Pd9ZnSb2 in P4/mmm, tetragonal by DFT (r2SCAN) -> size of the Sb NMR quadrupolar coupling CQ 8.14 MHz, highest pure quadrupole resonance frequency of antimony 2.44 MHz
Mg2Rh4SnGe in P4/mmm, tetragonal by DFT (r2SCAN) -> Mg–Rh nearest-neighbor distance 2.63 Å, Rh–Ge nearest-neighbor distance 2.63 Å, Rh–Sn nearest-neighbor distance 2.71 Å
potassium calcium chloride in Cmcm, orthorhombic by r2SCAN+rVV10 -> ΔE_hull 0.0 meV/atom, atomization energy per atom 4.05 eV per atom, density 2.29 g/cc; vs expt.: KCaCl3 (chlorocalcite, Pnma): density = 2.155 g/cm³ (X-ray cell)
Sr3B2N4 in P212121, orthorhombic by DFT (r2SCAN) -> electron density-of-states effective mass 0.47 m_0, NC (300 K) 8e+18 cm⁻³, spacing of the two lowest CBs 0.37 eV, effective mass of a hole (m*h) 8.5 m_0, hole DOS mass mdh 13 m_0, effective density of states at the valence band edge at room temperature 1.2e+21 cm⁻³
Ti8CrGe2 in Immm, orthorhombic by DFT (r2SCAN) -> Ti 3d electron count per atom (filled states) 3.0, Ti 3d-band center vs. EF (occupied states) -1.46 eV, Cr 3d electron count per atom (filled states) 5.3, Cr 3d-band center vs. EF (occupied states) -1.62 eV, Ge 4s electron count per atom (filled states) 1.4, Ge 4s-band center vs. EF (occupied states) -9.39 eV
C12H13ClN2O4 in P21, monoclinic by r2SCAN+rVV10 -> C–Cl nearest-neighbor distance 1.75 Å
Rb3Y2US6 in C2/m, monoclinic by r2SCAN+rVV10 shifted to the HSE06 gap -> refractive index extrapolated to infinite wavelength 2.39, ε∞ 5.72, n at 589 nm 2.01, Δn (long-wavelength limit) 0.339, birefringence at 589 nm 0.127, direct absorption onset at α = 1 μm⁻¹ 1.02 eV
Sc3VC3 in Cmcm, orthorhombic by DFT (r2SCAN) -> elastic stiffness C44 84.1 GPa, elastic stiffness C55 80.3 GPa, elastic stiffness C66 100 GPa